First-principles data

Formula; Space group; Theory; Remark; Result
Mn2PtSn; No. 216; HSE; not the ground state; "density of states within about 0.2 eV of the Fermi energy 0.629 states/eV per atom; spin polarization near EF -70.87 %; highest spin magnetic moment among all atomic sites 4.489 μ_B"
PbHg2SeTe2; No. 156; vdW-DF2; -; density of states within about 0.2 eV of the Fermi energy 0.487 states/eV per atom
Ni2AuIn; No. 123; LDA; -; density of states within about 0.2 eV of the Fermi energy 0.312 states/eV per atom
LuZr3; P-6m2; LDA; -; "density of states within about 0.2 eV of the Fermi energy 1.014 states/eV per atom; average vF 2.683 10⁵ m/s"